First-principles data

When an O atom (bonded to 3 In and 1 Zn; to 2 In and 1 Zn without the defect; 3.86 Å from the defect) at an O vacancy (charge 0; the missing O was bonded to 2 Ga and 1 Zn; nearest metals In at 2.1 Å, Zn at 2.1 Å, Ga at 2.2 Å, Ga at 2.9 Å and In at 3.2 Å) in InGaZnO4 (amorphous) is calculated with LAK on r2SCAN geometries (remark: such values missed their lab check; a learned potential made the glass), the electric quadrupole coupling constant C_Q of the O-17 nucleus is -2.38 MHz.

When an O atom (bonded to 2 In and 2 Zn at 2.03 to 2.17 Å) in amorphous In-Zn oxide (In:Zn = 2:1) (defect-free, quenched sample 2) is calculated with HSE06 on r2SCAN geometries (remark: such values missed their lab check; a learned potential made the glass), the electric quadrupole coupling constant C_Q of the O-17 nucleus is -3.49 MHz.

When an O atom (bonded to 3 Ga; 2.72 Å from the defect) at interstitial H (charge +1; as a hydroxyl; nearest metals Ga at 2.3 Å, Zn at 2.4 Å, Ga at 3.3 Å, Zn at 3.3 Å and Zn at 3.4 Å) in amorphous indium gallium zinc oxide with an atomic ratio of In:Ga:Zn = 1:3:2 is calculated with LAK on r2SCAN geometries (remark: such values missed their lab check; a learned potential made the glass), the electric quadrupole coupling constant C_Q of the O-17 nucleus is 5.31 MHz.

We ran r2SCAN on an O atom (bonded to 3 In and 1 Zn; 3.50 Å from the defect) at an O vacancy (charge 0; the missing O was bonded to 3 In; nearest metals In at 1.7 Å, In at 1.8 Å, In at 2.2 Å, In at 3.2 Å and Ga at 3.6 Å) in amorphous indium gallium zinc oxide with an atomic ratio of In:Ga:Zn = 3:1:1 (remark: such values missed their lab check; a learned potential made the glass) and found that its electric quadrupole coupling constant C_Q of the O-17 nucleus is 3.28 MHz and its asymmetry parameter of the nuclear quadrupole interaction is 0.47.

We ran HSE06 on r2SCAN geometries on an O atom (bonded to 2 In, 1 Ga and 1 Zn; 3.26 Å from the defect) at interstitial H (charge -1; as H on metal; nearest metals Zn at 1.7 Å, In at 1.9 Å, In at 2.6 Å, Zn at 2.7 Å and In at 3.0 Å) in amorphous indium gallium zinc oxide with an atomic ratio of In:Ga:Zn = 2:1:1 (remark: such values missed their lab check; a learned potential made the glass; usually not the lowest form at this charge; the sign means little, as η is near 1) and found that its electric quadrupole coupling constant C_Q of the O-17 nucleus is -0.60 MHz.

When an O atom (neighbours Ga at 1.85 Å (which has 4 O), Zn at 1.94 Å (4 O), Zn at 2.09 Å (4 O), Zn at 2.14 Å (2 O); 2.93 Å from the defect) at an O vacancy (charge 0; the missing O was bonded to 1 Ga and 2 Zn; nearest metals Zn at 1.3 Å, Ga at 1.8 Å, Zn at 2.8 Å, Ga at 3.0 Å and Zn at 3.1 Å) in amorphous Ga-Zn oxide (Ga:Zn = 2:1) is calculated with r2SCAN (remark: such values missed their lab check; a learned potential made the glass; includes a lasting rearrangement of the glass), the electric quadrupole coupling constant C_Q of the O-17 nucleus is -4.73 MHz and the asymmetry parameter of the nuclear quadrupole interaction is 0.06.

When an O atom (bonded to 1 In, 1 Ga and 1 Zn at 1.78 to 2.08 Å) in amorphous In-Ga-Zn oxide (In:Ga:Zn = 1:3:6) (defect-free, quenched sample 2) is calculated with r2SCAN with semicore states (remark: such values missed their lab check; a learned potential made the glass), the electric quadrupole coupling constant C_Q of the O-17 nucleus is 5.30 MHz.

When an O atom (bonded to 4 Zn; 2.58 Å from the defect) at an O vacancy holding one H (charge -1; as H on metal; the missing O was bonded to 1 Ga and 2 Zn; nearest metals Zn at 1.6 Å, Zn at 1.7 Å, Zn at 2.1 Å, Zn at 2.2 Å and Zn at 3.3 Å) in amorphous indium gallium zinc oxide with an atomic ratio of In:Ga:Zn = 1:1:4 is calculated with LAK on r2SCAN geometries (remark: such values missed their lab check; a learned potential made the glass; it may ionize in a larger cell; metals trap two of the electrons, and in HSE06 such forms are almost never as stable as charge +1; includes a lasting rearrangement of the glass), the electric quadrupole coupling constant C_Q of the O-17 nucleus is -2.49 MHz.

We ran HSE06 on r2SCAN geometries on an O atom (of a hydroxyl; neighbours Ga at 1.91 Å (which has 4 O), Ga at 1.98 Å (5 O), In at 2.50 Å (6 O); H at 0.983 Å; 0.98 Å from the defect) at interstitial H (charge +1; as a hydroxyl; nearest metals Ga at 2.4 Å, Ga at 2.5 Å, Ga at 2.8 Å, Ga at 2.8 Å and In at 3.2 Å) in amorphous indium gallium zinc oxide with an atomic ratio of In:Ga:Zn = 2:3:1 (remark: such values missed their lab check; a learned potential made the glass; the sign means little, as η is near 1) and found that its electric quadrupole coupling constant C_Q of the O-17 nucleus is -5.11 MHz and its asymmetry parameter of the nuclear quadrupole interaction is 0.97.

We ran HSE06 on r2SCAN geometries on an O atom (neighbours Zn at 1.90 Å (which has 4 O), Zn at 2.17 Å (5 O), In at 2.20 Å (4 O), In at 2.34 Å (6 O); 2.48 Å from the defect) at interstitial H (charge -1; as H on metal; nearest metals Zn at 1.8 Å, In at 1.9 Å, Zn at 2.9 Å, Ga at 3.0 Å and Zn at 3.2 Å) in amorphous indium gallium zinc oxide with an atomic ratio of In:Ga:Zn = 1:1:2 (remark: such values missed their lab check; a learned potential made the glass; usually not the lowest form at this charge) and found that its electric quadrupole coupling constant C_Q of the O-17 nucleus is 3.04 MHz and its asymmetry parameter of the nuclear quadrupole interaction is 0.24.

We ran LAK on r2SCAN geometries on an O atom (bonded to 2 In and 1 Zn; 3.77 Å from the defect) at an O vacancy (charge 0; the missing O was bonded to 4 In; nearest metals In at 1.9 Å, In at 2.1 Å, In at 2.2 Å, In at 2.4 Å and Zn at 3.5 Å) in amorphous indium zinc oxide with an atomic In:Zn ratio of 1:1 (remark: such values missed their lab check; a learned potential made the glass; it may ionize in a larger cell) and found that its electric quadrupole coupling constant C_Q of the O-17 nucleus is -3.23 MHz.

We ran LAK on r2SCAN geometries on an O atom (bonded to 2 In and 2 Zn; 3.57 Å from the defect) at an O vacancy holding one H (charge -1; as H on metal; the missing O was bonded to 1 In, 1 Ga and 2 Zn; nearest metals In at 1.4 Å, In at 2.1 Å, In at 2.1 Å, Zn at 3.0 Å and Ga at 3.4 Å) in amorphous In-Ga-Zn oxide (In:Ga:Zn = 4:2:3) (remark: such values missed their lab check; a learned potential made the glass; metals trap two of the electrons, and in HSE06 such forms are almost never as stable as charge +1) and found that its electric quadrupole coupling constant C_Q of the O-17 nucleus is -3.01 MHz.